Computed values

Calculations on BeSnP2 (I-42d) with DFT (r2SCAN) yield a calculated density of 3.96 g/cm3 and an atomisation energy per atom of 3.75 eV atom⁻¹.
With DFT (r2SCAN), we obtain for LaCu4Ag (Cmmm, #65) a modulus of rigidity (G) of 31 GPa and a Young modulus of 83 GPa.
With r2SCAN+rVV10, averaged at 300 K, we obtain for beta-Sr2SiO4 (P21/c) an average effective mass of holes of 4.49 mₑ.
Calculations on IrTe2 (P-3m1) with r2SCAN+rVV10 yield an E_form of -0.3 eV atom⁻¹.
With r2SCAN+rVV10, we obtain for Y2FeC2 (C2/m) an E_form of -0.4 eV atom⁻¹.
With an optimally tuned hybrid, we obtain for calcium ferrite-type CaAl2O4 a calculated band gap Eg of 8.2 eV.
Calculations on Zr2Ge (I4/mcm, #140) with r2SCAN+rVV10, quasi-harmonic to first order yield a r2SCAN-calculated average linear thermal expansivity at T = 300 K of 7.3 ×10⁻⁶ K⁻¹, a mean linear CTE (300–1000 K, r2SCAN) of 7.7 ×10⁻⁶ K⁻¹, a mode-averaged Grüneisen parameter at 300 K calculated with the r²SCAN functional of 1.42 and a constant-volume thermal pressure coefficient at 300 K from the r2SCAN functional of 2.81 MPa/K.
With DFT (r2SCAN), we obtain for SrNb6O16(001) surface (Amm2, #38) (remark: may be polar) a surface energy σ of 1.1 J m⁻².